DFT results

PET-MAD-S 1.6 (machine-learned potential) gives La₂Au₆Tl (space group P-3m1, #164) a formation energy of -0.57 eV/atom. r²SCAN-L gives Ga₂Ge₂Te₇ (space group C2/m, #12) (remark: doubtful: it includes the strain energy of another functional's geometry) a formation energy of 0.05 eV/atom. DFT-LDA gives CsRbOsO4 (space group C2) (remark: doubtful: it includes the strain energy of another functional's geometry) a formation energy of -1.60 eV/atom. GGA-PBEsol gives LaAu₄Ga₃ (space group P4/mmm, #123) a formation energy of -0.48 eV/atom. GGA-PBEsol predicts that Rb2AgYF6 (space group Fm-3m) has a formation energy of -2.92 eV/atom. GGA-PBEsol predicts that RbCuCaS₂ (space group Cmme, #67) has a formation energy of -1.18 eV/atom. PET-MAD-S 1.6 (machine-learned potential) predicts that W₂Ru₄IrPt (space group C2, #5) (ordered, space group C2) has a formation energy of -0.27 eV/atom. r2SCAN meta-GGA predicts that In₂N (space group P6₃mc, #186) has a formation energy of 0.20 eV/atom.